First-principles data

HISS gives interstitial O in amorphous In-Ga-Zn oxide (In:Ga:Zn = 1:3:2) (at a site where it rests at charge 0 as a peroxide ion, with O bonded to Ga at 1.92 Å, Zn at 2.12 Å, and O bonded to Ga at 1.89 Å, Zn at 2.00 Å, Fermi level at the conduction band minimum, against ½O2) (remark: a learned potential made the glass; not checked against measurements, and a related check on crystals missed; one site in one model) a charged-state formation energy (q = 0) of 0.86 eV and a charged-state formation energy (q = -2) of -2.09 eV.

r²SCAN+rVV10//rev-vdW-DF2 predicts that MoHCp adsorbed on Si-terminated Mo3Si(110) (remark: the same calculation in rev-vdW-DF2 missed its lab check) has a formation energy relative to Mo(s), CH4(g) and H2(g) of 4.60 eV.

optB88-vdW//rev-vdW-DF2 predicts that BBB on Ru(0001) (remark: the same calculation in rev-vdW-DF2 missed its lab check) has a formation energy ΔEf with respect to gaseous BH3 and H2 of -3.54 eV.

r²SCAN+rVV10//rev-vdW-DF2 gives cyclo[C(CH2CH3)CH2CH2CHCH] adsorbate on the Si-terminated IrSi(011) facet (axes b < a < c) (remark: the same calculation in rev-vdW-DF2 missed its lab check) a formation energy ΔEf with respect to gaseous CH4 and H2 of 5.21 eV.

r²SCAN+rVV10//rev-vdW-DF2 gives adsorbed Ti(NH2)Br2 on N/Ti-terminated TiN(100) (remark: the same calculation in rev-vdW-DF2 missed its lab check) a ΔE_form (ref. Ti(s), HBr(g), NH3(g), H2(g)) of -5.83 eV.

HSE predicts that F occupying the oxygen site in amorphous 1:1:4 In-Ga-Zn oxide (mean across sites, EF at CBM, reservoirs ½F2 and ½O2) (remark: a learned potential made the glass; not checked against measurements; some of its traps are shallow in r2SCAN, and may ionise in a larger cell) has a charged-state formation energy (q = -1) of 0.70 eV.

RPBE//rev-vdW-DF2 gives Ir(hfac)(CO) adsorbed on Ir(211) (hfac: hexafluoroacetylacetonate) (remark: the same calculation in rev-vdW-DF2 missed its lab check) a formation energy w.r.t. Ir(s) + CH4(g) + H2O(g) + HF(g) + H2(g) of 12.56 eV.

HSE gives interstitial F in amorphous InGaZnO4 (cooled at 3 K/ps) (at a site where it rests at charge -1 as a fluoride ion, with F bonded to Ga at 2.00 Å, Ga at 2.05 Å, Fermi level at the conduction band minimum, against ½F2) (remark: a learned potential made the glass; not checked against measurements; one site in one model) a charged-state formation energy (q = -1) of -2.85 eV.

rev-vdW-DF2 gives SiH3SiH2 on CH2CHCH2-covered, Si-terminated CoSi2(111) (CH2CHCH2 coverage 6.3 nm⁻²) (A = 1.12 nm²) (remark: this method missed its lab check on clean surfaces; the surface itself rearranges; the layer rearranges into a higher form than its reference, and a lower one may exist; the search may have missed a lower arrangement of the layer) a formation energy ΔEf with respect to gaseous SiH4 and H2 of 0.76 eV.

rev-vdW-DF2 gives TaCpN(CO) adsorbed on N-terminated ε-TaN(10-11) (remark: this method missed its lab check) a formation energy w.r.t. Ta(s) + CH4(g) + H2O(g) + NH3(g) + H2(g) of 3.28 eV.

RPBE//rev-vdW-DF2 predicts that TaCp(CO)3 adsorbed on Si-terminated TaSi2(10-12) (remark: the same calculation in rev-vdW-DF2 missed its lab check; the surface itself rearranges) has a ΔE_form (ref. Ta(s), CH4(g), H2O(g), H2(g)) of 11.54 eV.

r²SCAN+rVV10//rev-vdW-DF2 predicts that the Al(CH3CH(CH3)O)I surface species on Al3Ti(110) cut so that Al forms the outermost layer (remark: the same calculation in rev-vdW-DF2 missed its lab check) has a formation energy w.r.t. Al(s) + CH4(g) + H2O(g) + HI(g) + H2(g) of -1.57 eV.

HISS gives F on O's site in amorphous In-Ga-Zn oxide (In:Ga:Zn = 2:3:1) (at an O site originally bonded to Ga at 1.91 Å, Zn at 1.95 Å, Zn at 1.98 Å, In at 2.20 Å, Fermi level at the conduction band minimum, against ½F2 and ½O2) (remark: a learned potential made the glass; not checked against measurements; one site in one model; the ion has left its site, so it's more like an interstitial near a neutral vacancy) a charged-state formation energy (q = -1) of 0.32 eV.

HSE06 (relaxed in HSE06) gives N on O's site in amorphous In-Ga-Zn oxide (In:Ga:Zn = 2:1:1) (at an O site originally bonded to Zn at 1.98 Å, In at 2.07 Å, In at 2.15 Å, In at 2.28 Å, Fermi level at the conduction band minimum, against ½N2 and ½O2) (remark: a learned potential made the glass; not checked against measurements, and a related check on crystals missed; one site in one model) a charged-state formation energy (q = +1) of 5.24 eV, a charged-state formation energy (q = 0) of 5.08 eV and a charged-state formation energy (q = -1) of 4.00 eV.

r²SCAN predicts that vacant O site near the boundary between non-crystalline HfO2 and non-crystalline InGaZnO4 (layer: amorphous InGaZnO4, distance from interface 1: 6.4 Å, bonded atoms: 1 Ga + 2 In + 1 Zn, Fermi level: VBM of a-InGaZnO4, reference: O2 molecules) (remark: one site in one model; not checked against measurements) has a ΔHf (q = +1) of 3.19 eV and a ΔHf (q = 0) of 4.34 eV.

r²SCAN gives near-interface V_O in a HfO2/SiO2/Si(001) heterostructure (1.1 Å into the amorphous HfO2 from interface 2, the first interface of SiO2 with HfO2, at a site bonded to 3 Hf, Fermi level at the VBM of Si, against O2 molecules) (remark: one site in one model; not converged with the cell's size; a lower structure may be missing; not checked against measurements) a ΔHf (q = +2) of 5.54 eV.

r²SCAN+rVV10//rev-vdW-DF2 gives CH2NCH adsorbed on the Mo/N-terminated (001) surface of β-Mo2N (remark: the same calculation in rev-vdW-DF2 missed its lab check; the program warned about an electronic state) an energy of formation from CH4(g), NH3(g) and H2(g) of 1.53 eV.

r²SCAN+rVV10//rev-vdW-DF2 gives surface-bound CCHCHCHCC on aluminum-terminated RuAl(100) (remark: the same calculation in rev-vdW-DF2 missed its lab check) a formation energy ΔEf with respect to gaseous CH4 and H2 of 9.92 eV.

r²SCAN predicts that a substitutional fluorine impurity (F_O) in an amorphous oxide of In and Zn in the atomic ratio 1:5 (fourfold oxygen site, bonds before substitution 2.02, 2.04 and 2.05 Å to Zn and 2.30 Å to In, εF at the CBM, ½F2 and ½O2 as references) (remark: a learned potential made the glass; not checked against measurements; one site in one model; the ion has left its site, so it's more like an interstitial near a neutral vacancy; in a larger cell the conduction band may take its electrons) has a charged-state formation energy (q = -1) of 0.69 eV.

rev-vdW-DF2 gives Ni(iPr-dad) adsorbed on Si-terminated NiSi2(111) (iPr-dad: 1,4-diisopropyl-1,4-diazabutadiene) (remark: this method missed its lab check) a ΔE_form (ref. Ni(s), CH4(g), NH3(g), H2(g)) of 5.65 eV.

DD-PBE0 gives N occupying the oxygen site in amorphous 1:4:1 In-Ga-Zn oxide (O site, originally CN = 3 with r(O–Ga) = 1.81, 1.91 Å and r(O–In) = 2.12 Å, EC − EF = 0, w.r.t. ½N2 and ½O2) (remark: a learned potential made the glass; not checked against measurements, and a related check on crystals missed; one site in one model) a charged-state formation energy (q = +1) of 6.10 eV and a charged-state formation energy (q = -1) of 3.00 eV.

r²SCAN+rVV10//rev-vdW-DF2 gives SiCl2I on Si-terminated tetragonal WSi2(112) (remark: the same calculation in rev-vdW-DF2 missed its lab check) a formation energy ΔEf with respect to gaseous HCl, SiH4, HI and H2 of -3.72 eV.

DD-PBE0 predicts that one absorbed water molecule (undissociated or split into a hydroxyl pair) in an amorphous oxide with cation ratio In:Ga:Zn = 4:2:3 (at a site beside a void where it rests at charge 0 as two hydroxyls, with O bonded to In at 2.19 Å, In at 2.19 Å, Ga at 2.29 Å, and O bonded to In at 2.13 Å, In at 2.16 Å, Fermi level at the conduction band minimum, against water vapour) (remark: a learned potential made the glass; not checked against measurements, and a related check on crystals missed; without dispersion; one site in one model) has a charged-state formation energy (q = 0) of -0.49 eV.

HSE predicts that near-interfacial O_i defect in an a-HfO2/a-SiO2 stack (2.2 Å into the amorphous SiO2 from interface 2, bonded to 1 O + 1 Si at charge 0, bonded to 1 Hf + 1 Si at charge -2, Fermi level at the VBM of amorphous HfO2, against O2 molecules) (remark: one site in one model; includes a wider rearrangement of the stack; the defect moves or rebonds away from this site; not converged with the cell's size; not checked against measurements) has a ΔHf (q = -1) of 2.87 eV.